DFT results

compound  system  theory  remark  result
an extra Mo atom in amorphous GeSe  charge 0, mean over cells' lowest sites  r²SCAN  this method missed its lab check; a learned potential made the glass  shortest interatomic distance from Mo 2.51 Å
polar-face SiO2/4H-SiC structure with one Si atom near the interface replaced by La  4H-SiC(000-1)/SiO2, C face, interface 2, 0.9 Å inside the SiC, site coordination 4 C  HSE  one site in one model  net spin magnetic moment in charge state +1 0.00 μB; d(La–C), shortest bond of the La atom, q = +1 2.310 Å; IAO partial charge on La (charge state +1) 0.70 e